Ga3AlO6 in R3 / GGA-PBEsol / directionally averaged hole effective mass (harmonic mean): 1.455 m0
ordered InCl$_{0.75}$Br$_{0.25}$ in P4/mmm / GGA-PBEsol / V/N: 26.7 Å³/atom